{"compound": "tetragonal Y-Sc-Mg compound Y3Sc2Mg", "space_group": "P4/mmm", "method": "r2SCAN", "mean net atomic charge of Y from Bader analysis [e]": 0.68, "mean net atomic charge of Sc from Bader analysis [e]": -0.63, "mean net atomic charge of Mg from Bader analysis [e]": -0.78}
{"compound": "rhombohedral manganese scandium chromium selenide MnScCr2Se6", "space_group": "R3", "method": "r2SCAN", "15 component of the elastic stiffness tensor in Voigt notation [GPa]": 7.5}
{"compound": "hexagonal scandium nickel arsenide ScNiAs", "space_group": "P63mc", "method": "r2SCAN", "density of electronic states at εF [per eV per atom]": 0.084}
{"compound": "cubic Mn-Cu-Zn-Ga compound MnCuZnGa", "space_group": "F-43m", "method": "r2SCAN", "mean net atomic charge of Mn from Bader analysis [e]": 0.46, "mean net atomic charge of Cu from Bader analysis [e]": -0.21, "mean net atomic charge of Zn from Bader analysis [e]": -0.04, "mean net atomic charge of Ga from Bader analysis [e]": -0.21}
{"compound": "tetragonal iron cobalt germanide Fe2CoGe", "space_group": "P4/mmm", "method": "r2SCAN", "ΔEf [eV atom⁻¹]": -0.05}
{"compound": "orthorhombic La-Pt-Zn compound La2Pt9Zn", "space_group": "Cmmm", "method": "r2SCAN", "absolute value of the nuclear quadrupole coupling constant of zinc [MHz]": 23.1, "highest nuclear quadrupole resonance frequency of zinc [MHz]": 6.57}
{"compound": "monoclinic sodium osmium bromide Na2OsBr6", "space_group": "P21/c", "method": "r2SCAN+rVV10", "magnitude of the spin contribution to the osmium magnetic moment in the presence of SOC [μ_B]": 1.13}
{"compound": "Ni5In3", "space_group": "Cmmm", "method": "r2SCAN", "unscreened plasma frequency [eV]": 3.82, "vF,rms [×10⁵ m/s]": 3.53, "ρλ [×10⁻¹⁶ Ω m²]": 13.4, "smallest principal plasma frequency [eV]": 3.71, "highest plasma frequency ωp in any direction [eV]": 4.01, "product of bulk resistivity and mean free path (ρ0λ) along the optimal axis [×10⁻¹⁶ Ω m²]": 11.4}
{"compound": "monoclinic cesium uranium selenide Cs2USe3", "space_group": "C2/m", "method": "r2SCAN+rVV10", "n-type DOS effective mass [m0]": 12, "electron effective density of states (Nc) at 300 K [per cm³]": 1e+21, "separation between the lowest conduction band and the next one of the same spin [eV]": 0.04, "hole effective mass mp* [m0]": 10, "mh* (DOS) [m0]": 9.2, "NV (300 K) [per cm³]": 7e+20}
{"compound": "triclinic C10H17NO3S", "space_group": "P-1", "method": "r2SCAN+rVV10 shifted to the HSE06 gap", "static refractive index n(0)": 1.69, "optical dielectric constant": 2.85, "index of refraction at 589 nm": 1.72, "long-wavelength Δn": 0.193, "optical anisotropy Δn (589 nm)": 0.221, "constringence": 33}
{"compound": "Ni2IrTe4", "space_group": "C2/m", "method": "r2SCAN", "mean atomic volume [Å³ per atom]": 21.1}
{"compound": "tetragonal barium silver fluoride BaAg2F4", "space_group": "I41/a", "method": "r2SCAN", "B/G ratio": 4.33, "compressional wave velocity [km/s]": 3.03, "shear wave velocity [km/s]": 1.27, "mean sound velocity vm [km/s]": 1.44, "θD [K]": 165, "κph,min [W/(m·K)]": 0.46}
{"compound": "trigonal indium tin selenide InSnSe3", "space_group": "P-31m", "method": "HSE06", "theoretical smallest direct band-gap energy Eg,dir [eV]": 1.29, "theoretical band-gap energy (incl. SOC) [eV]": 0.71, "theoretical lowest direct energy gap with spin–orbit effects [eV]": 1.17}
{"compound": "monoclinic zirconium rhodium arsenide Zr3Rh4As4", "space_group": "Pm", "method": "r2SCAN", "distance between the nearest rhodium and arsenic atoms [Å]": 2.43, "distance between the nearest zirconium and arsenic atoms [Å]": 2.68}
{"compound": "orthorhombic La-Sc-Ir compound LaScIr", "space_group": "Pnma", "method": "r2SCAN", "imaginary part of the interband dielectric function at 3 eV": 13, "imaginary part of the interband dielectric function at 5 eV": 10}
{"compound": "cubic Y-Pd compound YPd7", "space_group": "Fm-3m", "method": "r2SCAN", "real permittivity ε′ at 633 nm": -5.8, "imaginary part of the relative permittivity at 633 nm": 13}